DFT results

monoclinic (P21/c) Hf0.5Zr0.5O2 where Y and Ga occupy 6.25% and 6.25% of the cation sites and compensating vacancies occupy 3.12% of the O sites, fully relaxed Hf14Zr14Y2Ga2O62 supercell, one special quasi-random structure by r²SCAN+rVV10 → effective coordination number around Y 6.7, mean bond length around Y 2.270 Å, effective coordination number around Hf 6.5, mean bond length around Hf 2.115 Å, effective coordination number around Zr 6.6, mean bond length around Zr 2.138 Å
Si4O5N2/Si(001), Si atom (bonded to 1 H at 1.48 Å, 1 O at 1.76 Å and 2 Si at 2.30 to 2.39 Å; bonded to the added H; 1.8 Å into the Si from the interface) at interstitial H (charge +1; 0.9 Å into the Si from the interface) in a stack by r²SCAN ΔSCF on HSE06 geometries (remark: atoms' shifts narrowly missed their lab check; one small model of the interface; the frozen core made Si's shifts 12% too large in test molecules) → Si 2p XPS chemical shift from the mean binding energy inside the defect-free silicon 1.34 eV
clean Ir(111), reacted SnCl4 (split into Cl3Sn (on Ir) and Cl (on Ir)), 0.98 nm⁻² coverage by r²SCAN on r²SCAN+rVV10 geometries (remark: other products may be lower) → adsorbate-modified work function 5.20 eV
the aqueous conversion of [ZrF(OH)(H2O)6]²⁺ (dodecahedral, singlet) to [ZrF(OH)(H2O)5]²⁺ (capped trigonal prismatic, singlet), balanced by liquid water by ωB97M-V/SMD//B3LYP-D4 with 12 explicit outer waters and a learned potential's vibrations (remark: not checked against measurements; unsure by about 10 kJ/mol) → change in standard Gibbs free energy at 25 °C 5.0 kJ mol⁻¹